ZrS2Br2 in #12 / DFT-LDA / directionally averaged hole effective mass (harmonic mean): 2.731 m₀